| formula | space group | case | functional | calculated Eg^dir [eV] |
|---|---|---|---|---|
| monoclinic SnCdZn2O4 | Pm | - | PBEsol | 1.772 |
| trigonal Al2SeS | P-3m1 | - | revPBE+D3(BJ) | 2.357 |
| K4PbI6 | Pbam | +3% uniaxial strain along [001] | PBEsol | 2.962 |
| orthorhombic SiMoN2F4 | Amm2 | constrained to the GeMoN2F4 lattice | PBE+D3(BJ) | 2.345 |
| γ-LiAlO2 | - | ε_biax = -0.8% in the (001) plane | PBE0@PBE | 7.258 |
| trigonal GaSbO4 | P3121 | - | LDA | 2.050 |
| tetragonal GeSi3O8 | P-4 | +3% [100] uniaxial strain, lateral dimensions fixed | HSE06@PBE | 7.003 |
| tetragonal HfTeF2 | P4/mmm | ε_biax = -2% in the (001) plane | B3LYP | 0.848 |